First-principles data

compound & symmetry & case & method & remark & result \\
\hline
magnesium zinc oxide (MgZnO₂) & Pmc2₁, No. 26 & substitutional Gd on the Zn site, ordered alloy & HSE06 & a further charge may be stable; this method missed its lab check & highest stable defect charge state 1 e; lowest stable charge state 0.00 e \\
isolated V atom adsorbed on bare α-SiO₂(0001) terminated by Si–O–Si siloxane bridges & - & - & PBEsol & the same calculation in r2SCAN+rVV10 missed its lab check on metal adatoms & adsorption energy referenced to the isolated gas-phase atom (negative if bound) -0.339 eV \\
α-Al2O3 & R-3c & La on Al's site next to Zr on Al's site, charge +2, spin 1/2, about C1 symmetry, nucleus: O with 3 Al at 1.87 to 1.94 Å, 1 O at 2.09 Å and 1 La at 2.21 Å, 2.09 Å from the atom with the most spin & HSE06 & - & isotropic hyperfine interaction with the oxygen-17 nucleus -76.2 MHz; axial component of the ¹⁷O hyperfine tensor, (A∥ − A_iso)/2 -62.9 MHz; ¹⁷O nuclear quadrupole coupling e²Qq/h -5.51 MHz; electric field gradient asymmetry parameter 0.32; Voronoi spin population of the atom 0.365 electrons; local s-channel spin population (PAW-sphere projection) 0.012 electrons \\
gaseous CuHF & - & name: fluorohydridocopper & G0W0@ωB97X-D3(BJ)//ωB97X-D3(BJ) & not checked against measurements & binding energy of occupied level 1, counted from the highest, with levels of like energy grouped 12.3 eV; binding energy of occupied level 2, counted from the highest, with levels of like energy grouped 12.4 eV; binding energy of occupied level 3, counted from the highest, with levels of like energy grouped 12.9 eV; binding energy of occupied level 4, counted from the highest, with levels of like energy grouped 13.5 eV; binding energy of occupied level 5, counted from the highest, with levels of like energy grouped 14.2 eV; binding energy of occupied level 6, counted from the highest, with levels of like energy grouped 15.0 eV \\
amorphous In-Zn-O with In:Zn = 1:5 & - & O atom (bonded to 3 Zn; to 4 Zn without the defect; 1.63 Å from the defect) at interstitial H (charge +1; as a hydroxyl; nearest metals Zn at 2.3 Å, Zn at 2.4 Å, Zn at 2.8 Å, Zn at 2.8 Å and Zn at 2.8 Å) & r2SCAN & not checked against measurements; a learned potential made the glass; without the cell's charged background, about 0.2 eV higher per unit of positive charge; with the core hole its sign may differ & initial-state O 1s core-level binding energy shift relative to the O average in the defect-free film -0.03 eV; initial-state O 1s core-level binding energy shift relative to the same atom in the defect-free structure 0.09 eV \\
Pt(111) with one fcc-bound O atom per four top-layer Pt atoms (2×2 periodicity) & - & C atom (in CO; bonded to O, and to Pt of the surface) of the adsorbed product of the step Ru(dmbd)(CO)3 → Ru(dmbd)(CO)2* + CO* (dmbd = 2,3-dimethylbutadiene), adsorption density 0.94 nm⁻² & RPBE ΔSCF on r2SCAN+rVV10 geometries & not checked against measurements; the program warned about the relaxation's electronic state; the product may have lower forms & C 1s core-level shift (CLS), vacuum-referenced by adding the adsorbate-free surface's work function, from the C with bonded neighbors O and Ru in gaseous Ru(dmbd)(CO)₃ -0.67 eV \\
the second intermediate in the aqueous cleavage of the Si-O bond of SiF3-OSi(OH)3 (a cluster model of SiO2) by H3PO4 & - & 4 further explicit waters, etchant at 1 mol/L, associative path; at this point: adduct & B3LYP-D4/C-PCM & - & internuclear distance of the scissile Si–O bond to the leaving group 1.715 Å \\
gaseous Mn(EtCp)2 & - & name: bis(ethylcyclopentadienyl)manganese & G0W0@ωB97X-D3(BJ)//ωB97X-D3(BJ) & not checked against measurements; a ground state's spin is unsure & binding energy of occupied level 25, counted from the highest, with levels of like energy grouped 24.6 eV; binding energy of occupied level 26, counted from the highest, with levels of like energy grouped 26.8 eV \\
intermediate in the aqueous oxidation of the Ge-Ge bond of Ge(OGeH3)2(GeH3)-GeH3 (a cluster model of germanium under its native oxide) by peracetic acid & - & 3 further explicit waters, etchant at 1 mol/L, multistep oxidation; at this point: adduct & B3LYP-D4/C-PCM & - & interatomic distance r(Ge-Ge) for the bond to the departing group 2.450 Å \\
grain boundary diffusion of Re along the Σ5 (310)[001] symmetric tilt grain boundary in fcc Rh & - & - & RPBE & the same calculation in r2SCAN missed its lab check & ΔE_sub of Re relative to the most stable Re state there 0.00 eV; relative energy of the substitutional Re–vacancy pair on Rh sites, referenced to the most stable Re state there 1.34 eV; energy of the Re interstitial/interstitialcy relative to the lowest-energy Re configuration there 1.06 eV \\
the reaction MoOCl4(g) + 7/3 SiH3CH3(g) → MoSi2(s) + 1/3 SiCl3CH3(g) + CO(g) + 3 H2(g) + CH4(g) + 3 HCl(g) & - & - & CCSD(T) with measured sublimation enthalpies and rev-vdW-DF2's formation energy of the solid & - & ΔH_r at 298 K -2.00 eV \\
clean Mo(100) surface & - & recoil ejection of Mo from the surface, θ_kick = 25° (outward normal = 0°), random open azimuth, outermost Mo held to the surface by 9 Mo-Mo bonds, 0.79 nm² lateral cell, 0 K & r2SCAN+rVV10 on r2SCAN geometries & the same calculation in r2SCAN missed its lab check on differences between elements' cohesive energies & unrelaxed binding energy of Mo (cost of removal as a neutral atom, all atoms fixed) 6.76 eV \\
hydroxylated monoclinic HfO₂(1̄11) surface (2.3 terminal OH/nm², 2.3 bridging OH/nm²) & - & C atom (in C4H12N2Sb; bonded to 3 H and N; 1.2 Å above the adsorbate-free surface's top heavy atom) of the adsorbed product of the step O-H* + Sb(NMe2)3 → O-Sb(NMe2)2* + HNMe2, adsorption density 0.76 nm⁻² & HSE06 ΔSCF on r2SCAN+rVV10 geometries & not checked against measurements; the product may have lower forms; less sure, as electrons probably drifted into a level that the hole pulls down & core-level C 1s binding-energy shift (relative to C bonded to 3 H and N in gaseous Sb(NMe2)3) -0.48 eV \\
wurtzite CdSe (P63mc) with Al on 2.78% of the Cd sites (4.9×10²⁰ cm⁻³) & - & periodic array of neutral dopants, at the undoped r2SCAN+rVV10 lattice, no spin-orbit coupling & r2SCAN & not checked against measurements & v_doped/v_undoped (band velocity at the Fermi surface, supercell folding corrected) 0.99; Bloch character of the unfolded band at the Fermi energy 98 %; relative Al weight in the band's Fermi-surface states 1.3 %; fraction of the band on the replaced host atom prior to doping, at the Fermi surface 1.3 % \\
amorphous 2:1:2 indium-gallium-zinc oxide & - & Ga atom (bonded to 4 O at 1.83 to 1.87 Å), undefected host, quenched structure no. 7 & r2SCAN with semicore states & such values missed their lab check; a learned potential made the glass & ⁷¹Ga quadrupolar coupling constant C_Q -11.3 MHz \\
bare Si(100), with buckled dimers (p(2×2)) & - & C atom (bonded to 3 H and Si; one of 3 alike) of intact adsorbed SiMe3(OMe), coverage 0.85 per nm² & HSE06 ΔSCF on r2SCAN+rVV10 geometries & not checked against measurements; at best metastable, as a reacted form is lower & C 1s CLS relative to the C bound to 3 H and Si in gas-phase SiMe3(OMe) -0.19 eV \\
migration of the B atom deeper into tetragonal WSi₂ at its Si-terminated (112) surface & - & 1.2 × 10¹⁴ B atoms/cm², migration from the most favorable site no deeper than 2.15 Å to the most favorable one 2.15–4.3 Å deep & rev-vdW-DF2 & not checked against measurements; a lower route may have been missed; the saddle leads to a state with a displaced host atom & overall activation barrier E_a (not ZPE-corrected) 1.24 eV; change in the energy barrier on including zero-point energy -0.02 eV; pre-exponential factor at 300 °C 7.3e+12 s⁻¹ \\
surface reaction C₂H₄(ads) + O(ads) → CH₂CH(ads) + OH(ads) on Ir(100) & - & - & rev-vdW-DF2 & not checked against measurements & ΔE of reaction with adsorbates at infinite separation -0.43 eV \\
amorphous In-Zn-O with In:Zn = 2:1 & - & O atom (bonded to 3 In and 1 Zn; 2.82 Å from the defect) at interstitial H (charge -1; as H on metal; nearest metals In at 1.8 Å, In at 1.8 Å, In at 3.2 Å, In at 3.5 Å and In at 3.6 Å) & HSE06 on r2SCAN geometries & such values missed their lab check; a learned potential made the glass; usually not the lowest form at this charge; includes a lasting rearrangement of the glass & C_Q(¹⁷O) -2.38 MHz \\
gas-phase dissociative electron attachment e⁻ + BMe2(dmae) → BMe(dmae)⁻ (rearranged) + CH3 & - & dmae: 2-dimethylaminoethoxo & CCSD(T)//ωB97X-D3(BJ) & not checked against measurements & thermochemical onset at 0 K 4.31 eV \\
amorphous 2:1:1 indium-gallium-zinc oxide & - & In atom (bonded to 4 O; to 5 O without the defect; 2.68 Å from the defect) at an O vacancy (charge +2; the missing O was bonded to 2 In, 1 Ga and 1 Zn; nearest metals In at 2.1 Å, Ga at 2.4 Å, In at 2.7 Å, Zn at 2.7 Å and In at 3.5 Å) & LAK on r2SCAN geometries & such values missed their lab check, which had only other elements; a learned potential made the glass & ¹¹⁵In NQCC (C_Q) 282 MHz \\
amorphous In-Ga-O with In:Ga = 1:1 & - & 19 O atoms (those within 4 Å of the defect) at an O vacancy with one H 3.4 Å away (charge -1; as H on metal; the missing O was bonded to 3 In and 1 Ga; the metals nearest to the vacant site are In at 1.5 Å, In at 2.0 Å, Ga at 2.2 Å, In at 3.3 Å and Ga at 3.6 Å) & r2SCAN & not checked against measurements; a learned potential made the glass; metals trap two of the electrons, and in HSE06 such forms are almost never as stable as charge +1; without the cell's charged background, about 0.2 eV higher per unit of positive charge & initial-state contribution to the mean oxygen 1s binding-energy shift from the same atoms in the absence of the defect -0.07 eV \\
amorphous InGaZnO4 (cooled at 270 K/ps) & - & O atom (bonded to 3 In and 1 Zn; 2.54 Å from the defect) at an O vacancy holding one H (charge -1; as H on metal; the missing O was bonded to 1 In, 1 Ga and 2 Zn; nearest metals Ga at 1.7 Å, Zn at 1.9 Å, In at 2.1 Å, Zn at 2.2 Å and Zn at 3.4 Å) & r2SCAN & such values missed their lab check; a learned potential made the glass; metals trap two of the electrons, and in HSE06 such forms are almost never as stable as charge +1 & C_Q(¹⁷O) -2.35 MHz; quadrupolar asymmetry parameter η_Q 0.34 \\
zinc-blende GaAs & F-43m & F on As's site, net spin 1 μB at charge +1 and 0 μB at charge 0 & r2SCAN & one charge is never the lowest (negative U); it has rearranged away from the named sites; this method missed its lab check & (+/0) level relative to the valence band maximum 0.09 eV; (+/0) level's depth below the conduction band minimum 0.87 eV \\
silicon-doped InAlP₂ (P-4m2) containing 6.8×10²⁰ cm⁻³ of substitutional Si_Al (6.25% of that sublattice) & - & non-SOC calculation, ordered alloy host at its undoped r2SCAN lattice constants, periodic neutral impurity array & r2SCAN & the same calculation in HSE06 missed its lab check; the sampled k-points may miss some valleys & E_F − E_VBM 2.112 eV; optical (conductivity) effective mass of electrons 0.476 m_0; Drude plasma frequency 1.40 eV \\
gaseous Ti(MeCp)H3 & - & name: trihydrido(methylcyclopentadienyl)titanium & G0W0@ωB97X-D3(BJ)//ωB97X-D3(BJ) & not checked against measurements & binding energy of occupied level 1, counted from the highest, with levels of like energy grouped 9.5 eV; binding energy of occupied level 2, counted from the highest, with levels of like energy grouped 10.1 eV; binding energy of occupied level 3, counted from the highest, with levels of like energy grouped 10.4 eV; binding energy of occupied level 4, counted from the highest, with levels of like energy grouped 13.0 eV; binding energy of occupied level 5, counted from the highest, with levels of like energy grouped 13.4 eV; binding energy of occupied level 6, counted from the highest, with levels of like energy grouped 13.7 eV \\
CN* on Al/Ru-terminated RuAl(110) & - & A = 1.01 nm² & optB88-vdW//rev-vdW-DF2 & not checked against measurements & adsorbate formation energy, averaged over all adsorbates at 1.0/nm², with respect to CH₄(g), NH₃(g) and H₂(g) 1.71 eV; adsorbate formation energy, averaged over all adsorbates at 3.0/nm², with respect to CH₄(g), NH₃(g) and H₂(g) 1.74 eV; adsorbate formation energy, averaged over all adsorbates at 3.9/nm², with respect to CH₄(g), NH₃(g) and H₂(g) 1.73 eV; adsorbate formation energy, averaged over all adsorbates at 5.9/nm², with respect to CH₄(g), NH₃(g) and H₂(g) 1.82 eV; adsorbate formation energy, averaged over all adsorbates at 7.9/nm², with respect to CH₄(g), NH₃(g) and H₂(g) 1.89 eV; adsorbate formation energy, averaged over all adsorbates at 9.9/nm², with respect to CH₄(g), NH₃(g) and H₂(g) 2.29 eV \\
1L WSe₂ covered by amorphous HfO₂ & - & O atom (bonded to 3 Hf at 1.98 to 2.24 Å; 2.0 Å from the defect's centre; 1.4 Å into the amorphous HfO2 from the interface) at an O vacancy (charge +2; 1.5 Å into the amorphous HfO2 from the interface) in a stack & r2SCAN ΔSCF on HSE06+D3(BJ) geometries & atoms' shifts narrowly missed their lab check; one small model of the interface; includes a wider rearrangement of the stack & E_B − ⟨E_B⟩ for O 1s (average taken inside the amorphous HfO₂ without the defect) 0.34 eV \\
the reaction SiH3CH3* → CH3* + SiH3* on Si-terminated PtSi(011) (axes b < a < c) precovered with 3.8 CH3 per nm² & - & 1.58 nm² cell & r2SCAN+rVV10//rev-vdW-DF2 & the same calculation in rev-vdW-DF2 missed its lab check on clean surfaces' barriers & E_a from the adsorbed reactant 1.24 eV; reverse barrier referenced to the products adsorbed separately 2.76 eV; transition-state level on the energy profile, with the gas-phase reactant as zero 0.90 eV \\
cubic diamond (C) & - & substitutional Zr atom, total magnetic moment 0 μB for q = 0 and 1 μB for q = -1 & DD-r2SCAN + one-dimensional multiphonon theory with HSE06 coupling & such values missed their lab check badly, and real capture can be far faster & electron-capture cross section of the 0 charge state at room temperature, direct multiphonon process 6.5e-15 cm² \\
free-standing slab model of the anatase (I41/amd) TiO₂ (101) surface containing 6 cation layers & - & unpassivated slab, 2×1 in-plane supercell, 2 La in place of Ti and 1 missing O per 39 Å², dopants in the second cation plane & LDA on r2SCAN+rVV10 geometries & the same calculation in r2SCAN+rVV10 missed its lab check & segregation energy E_seg relative to the centre of the film (negative if favourable) -0.151 eV per La \\
reaction AlH(dmap)* → Al(dmap)* + H* on Al/Cu-terminated θ-CuAl2(101) & - & dmap: 1-dimethylamino-2-propoxide & rev-vdW-DF2 & - & Al–H distance in the transition state, breaking bond 2.25 Å; magnitude of the TS imaginary frequency with the slab atoms held fixed 250 1/cm; total net Bader charge of the adsorbed species in the TS geometry -0.23 e; zero-point energy correction to the forward activation energy -0.06 eV \\